Computed values

r2SCAN+rVV10 with PBEsol's Born charges and ε∞ gives Ruddlesden-Popper Sr5Ti4O13 with 1 Zr for Ti in 2 formula units (stress-free, space group C2, the ideal Ruddlesden-Popper cell's axes a ≤ b, single domain at 0 K and fixed strain) (remark: this method missed its lab check; a very soft mode makes the permittivity uncertain along one axis; functionals disagree on whether it's polar) a mean static permittivity of 471, a static permittivity along a of 670, a static permittivity along b of 690 and a static permittivity along c of 56.5.
r2SCAN+rVV10 with PBEsol's Born charges and ε∞ predicts that the anatase polymorph of TiO2 with 1 Be and 2 Sb incorporated substitutionally at Ti sites for every 16 formula units (lowest arrangement found, stress-free, space group P1, the ideal anatase cell's axes a ≤ b, single domain at 0 K and fixed strain) (remark: this method missed its lab check; the cell is polar, so this may be a frozen ferroelectric's response) has a mean static permittivity of 36.8, a static permittivity along a of 49.9, a static permittivity along b of 38.9 and a static permittivity along c of 21.7.
GGA-PBEsol predicts that Pca21 La:HfO2 (12.5% La on the cation sublattice, 3.12% compensating V_O on the O sublattice, dopants filling adjacent (001) cation planes in sequence) (stress-free, Hf28La4O62 cell) (remark: the polar phase is strongly distorted) has a mean static permittivity (at fixed strain) of 24.2, a static permittivity along the long axis a (at fixed strain) of 23.3, a static permittivity along b (at fixed strain) of 24.9 and a static permittivity along the polar axis c (at fixed strain) of 24.4.
r²SCAN predicts that polar o-HfO2 co-doped on the cation sublattice with Sr (3.12%) and Nb (6.25%) (stress-free, one quasi-random Hf29Nb2SrO64 cell) has a mean static permittivity (at fixed strain) of 23.2, a static permittivity along the long axis a (at fixed strain) of 20.5, a static permittivity along b (at fixed strain) of 25.7 and a static permittivity along the polar axis c (at fixed strain) of 23.5.
GGA-PBEsol predicts that rutile TiO2 with 1 Sc for Ti and 1 Sb for Ti in 16 formula units (lowest arrangement found, stress-free, space group Fmm2, the ideal rutile cell's axes a ≤ b, single domain at 0 K and fixed strain) (remark: the same calculation in r2SCAN+rVV10 missed its lab check; a very soft mode makes the permittivity uncertain along one axis; functionals disagree over twofold along one direction; functionals disagree on whether it's polar; the cell is polar, so this may be a frozen ferroelectric's response; undoped rutile TiO2 comes out much too soft) has a mean static permittivity of 520, a static permittivity along a of 670, a static permittivity along b of 670 and a static permittivity along c of 214.